Calculated properties

* BaTa2N4 (Cc): r²SCAN B/G ratio 1.93, longitudinal sound velocity 3.04 km s⁻¹, shear sound velocity 1.68 km s⁻¹, average speed of sound 1.88 km s⁻¹, characteristic Debye temperature Θ 208 K, amorphous limit of the lattice thermal conductivity 0.49 W m⁻¹ K⁻¹
* Mg3Ni6Si2 (Im-3m): r²SCAN (remark: metallic, and in good metals electrons carry most of the heat) B/G ratio 1.49, longitudinal sound velocity 6.23 km s⁻¹, shear sound velocity 3.71 km s⁻¹, average speed of sound 4.10 km s⁻¹, characteristic Debye temperature Θ 515 K, amorphous limit of the lattice thermal conductivity 1.4 W m⁻¹ K⁻¹